YScIn2N4 (space group P2/m) (+1.2% biaxial strain in the (001) plane) was studied in DFT-PBEsol, where its calculated band-gap energy equals 1.7 eV.

GaB3N4 (space group Cm, monoclinic) was studied in DFT-r2SCAN, where its empirically estimated Vickers hardness equals 31.40 GPa, its polycrystalline longitudinal elastic wave velocity v_l equals 11.29 km/s, its polycrystalline shear wave velocity equals 6.774 km/s and its Debye temperature Θ_D from the average sound velocity equals 1153 K.

Mg6NPSb2 (space group Fm-3m, cubic) was studied in GAM (remark: without LO-TO splitting), where its highest Γ-point phonon frequency equals 450 cm-1.

Ta2VSi2 (space group P4/mbm, tetragonal) was studied in DFT-PBEsol, where its elastic tensor component C33 equals 320.5 GPa, its elastic tensor component C44 equals 164.0 GPa, its ν_VRH equals 0.250, its polycrystalline longitudinal elastic wave velocity v_l equals 6.070 km/s, its polycrystalline shear wave velocity equals 3.505 km/s and its Debye temperature Θ_D from the average sound velocity equals 473.5 K.

Within DFT-PBEsol, MgScIrSi (space group F-43m) is found to have a compression modulus of 147 GPa.

ScGaN2 (space group R-3m, rhombohedral) (under 2.5 GPa) was studied in DFT-r2SCAN, where its calculated lowest direct bandgap equals 3.317 eV.

Within r²SCAN+SOC, SrMgInZn (space group R3m, rhombohedral) is found to have a density of states N(E) averaged over approximately E_F ± 0.2 eV of 0.511 states/eV per atom and an average band velocity magnitude at E_F of 5.368 10⁵ m/s.

BaSrMg4In2Ga2 (space group Amm2, orthorhombic) was studied in MS-B86bl, where its E_f equals -0.3 eV atom⁻¹.

Within PET-OMAD-S (machine-learned potential), Y2PdAg (space group P4/mmm, tetragonal) is found to have an E_f of -0.6 eV atom⁻¹.

Mg6S5Se (space group P-3m1, trigonal) was studied in DFT-PBEsol, where its E_f equals -1.5 eV atom⁻¹.

Within DFT-PBEsol, Ti4N3 (space group Cmmm, orthorhombic) is found to have a volume per atom of 11 Å^3/atom.

Within DFT-PBEsol, Al5PAs4 (space group I-4) is found to have an elastic tensor component C13 of 56.69 GPa, an elastic tensor component C33 of 111.7 GPa, an elastic tensor component C44 of 52.95 GPa, a ν_VRH of 0.270, an empirically estimated Vickers hardness of 6.148 GPa and a polycrystalline longitudinal elastic wave velocity v_l of 6.112 km/s.

Within HSEsol, Ta4C2PS (space group P-6m2, hexagonal) (using the V4C2PS cell parameters) is found to have a calculated band-gap energy of 0.0 eV.

Within r²SCAN+rVV10, Zn2InNO2 (space group Cmc21) is found to have an E_f of -1.1 eV atom⁻¹.

KLiMgSe2 (space group I-4m2) was studied in GW (G0W0 from HSE06), where its calculated band-gap energy equals 4.4 eV.

Within HSEsol+SOC, Au2Ag5 (space group C2/m, monoclinic) is found to have a volume per atom of 17 Å^3/atom.